Calculations on ordered Ge$_{0.5}$Sn$_{0.5}$S$_{0.5}$Te$_{0.5}$ [R3m, No. 160] with PET-MAD-S 1.6 (machine-learned potential) yield an E$_{form}$ of -0.22 eV/atom.